A neutral Si-site vacancy (VSi) (site 2 of 2) in ordered Hf₀.₅Zr₀.₅SiO₄ (I4̄m2) (36-atom supercell, referenced to the pure elements) was studied in DFT-PBE, where its E_form equals 14.67 eV.

CuAu-ordered Ga2SbAs (P-4m2) was studied in DFT (LDA), where its atomic volume equals 25.0 A^3/atom.

ordered Na₀.₅Li₀.₅Ta₀.₅Nb₀.₅O₃ (R3) was studied in DFT-PBE, where its mass per unit volume equals 5.649 g/cc, its mean NN distance equals 1.977 Å, its length of lattice vector a equals 5.403 Å, its c lattice constant equals 13.95 Å, its mean nearest-neighbour (NN) distance of lithium for a coordination number of 6 equals 2.237 Å and its mean nearest-neighbour (NN) distance of sodium for a coordination number of 6 equals 2.441 Å.

An In-for-Zn substitution (InZn) (next to 4 S) in ordered Cd₀.₅Zn₀.₅S₀.₅Se₀.₅ (P3m1) (In doping level: 12.5%) was studied in PBE0 (remark: doubtful), where its net spin magnetic moment per cell equals 0.000 μB and its largest local magnetic moment (spin contribution) equals 0.000 μB.